AlN, defect pair of a Si-on-Al substitution and the N self-interstitial, charge -1, spin 1/2, about C1 symmetry, nucleus: N with 1 N at 1.47 Å, 1 Si at 1.71 Å and 3 Al at 2.00 to 2.22 Å, part of the defect, 1.71 Å from the atom with the most spin; DD-PBE0 on HSE06 geometries (remark: this charge is never the stable one); ¹⁴N Fermi contact hyperfine constant: 0.23 MHz; ¹⁴N dipolar HFCC A_dip (A∥ = A_iso + 2A_dip): 0.14 MHz; ¹⁴N quadrupole coupling constant e²qQ/h: 5.48 MHz; ∫(ρ↑ − ρ↓) dV over the atom's Voronoi cell: -0.001 electrons